Calculated properties

r2SCAN+rVV10 gives Tl$_2$NpI$_2$Br$_4$ (C2/m, No. 12) a m$_h$* (5° from c*) of 3.7 m_e, an effective mass of holes in the b direction of 4.7 m_e and a hole effective mass m$_h$* at 5° from [100] of 6.0 m_e.
r²SCAN predicts that Pb$_2$OBrF (Cmme, No. 67) has a hole effective mass along the a axis of 1.1 m_e, a hole effective mass along the c axis of 2.0 m_e and an effective mass of holes in the b direction of 2.8 m_e.
r²SCAN gives HfAsTe (Immm, No. 71) a ⟨V$_{Bader}$⟩(Hf) of 14.1 Å^3, a ⟨V$_{Bader}$⟩(As) of 23.9 Å^3 and a ⟨V$_{Bader}$⟩(Te) of 29.5 Å^3.
r²SCAN gives CrNi$_2$Ir (I$\bar{4}$m2, No. 119) a maximum spin moment within an atomic sphere of 2.25 μ_B.
r²SCAN predicts that Ba$_2$Pt$_5$Cu$_5$ (Pmmm, No. 47) has an ε$_2$ at 0.5 eV excluding the intraband (Drude) term of 11, an ε$_2$ at 0.75 eV excluding the intraband (Drude) term of 12, an ε$_2$ at 1 eV excluding the intraband (Drude) term of 13, an ε$_2$ at 1.25 eV excluding the intraband (Drude) term of 22, an ε$_2$ at 1.5 eV excluding the intraband (Drude) term of 32 and an ε$_2$ at 2 eV excluding the intraband (Drude) term of 27.
HSE06 gives Cs$_2$NaCaBr$_5$ (Cmc2$_1$, No. 36) a calculated direct band gap of 5.36 eV, a calculated band gap including spin-orbit coupling of 5.20 eV and a calculated direct gap E$_g$,dir with spin-orbit coupling included of 5.20 eV.
r2SCAN with spin–orbit coupling gives LuFeH$_5$ (Cmcm, No. 63) a spin splitting of the valence band of 0.00 meV, a valence-band spin-splitting coefficient α of 0.00 eV Å, a conduction band spin-splitting energy of 0.00 meV and a spin-splitting parameter α of the conduction band of 0.00 eV Å.
r²SCAN gives SmMgTl (P-62m) (remark: metallic, and in good metals electrons carry most of the heat) a B/G of 1.38, a v$_l$ of 3.77 km/s, a transverse speed of sound of 2.29 km/s, an average sound velocity of 2.53 km/s, a θ$_D$ of 253 K and a minimum lattice thermal conductivity κ$_{min}$ of 0.53 W/m·K.
r²SCAN predicts that Ca3Au4Sn2 (C2/m) has an elastic stiffness C11 of 86.6 GPa, an elastic stiffness C12 of 65.1 GPa, an elastic stiffness C13 of 44.5 GPa, an elastic stiffness C22 of 129 GPa, an elastic stiffness C23 of 53.0 GPa and an elastic stiffness C33 of 87.1 GPa.
r2SCAN+rVV10 gives BaLaAuTe3 (Pnma) a Ba-site V$_{zz}$ of 2.36 ×10²¹ V/m², a quadrupole asymmetry parameter for barium of 0.74, a Ba quadrupolar coupling constant C$_Q$ (absolute value) of 13.4 MHz, a max. NQR freq. (Ba) of 7.31 MHz, a La-site V$_{zz}$ of 4.39 ×10²¹ V/m² and a quadrupole asymmetry parameter for lanthanum of 0.60.
r2SCAN+U gives CdGaCrO$_4$ (Imma, No. 74) a formation energy of -2.03 eV per atom.
r2SCAN shifted to the HSE06 gap gives Cs$_2$TlYF$_6$ (Fm$\bar{3}$m, No. 225) a refractive index in the long-wavelength limit of 1.58, an electronic contribution to the dielectric constant of 2.49, a 589 nm refractive index of 1.59, an Abbe coefficient of 46, an energy at which direct absorption first reaches 1 per micrometre of 6.30 eV and a calculated absorption onset energy minus bandgap of 0.30 eV.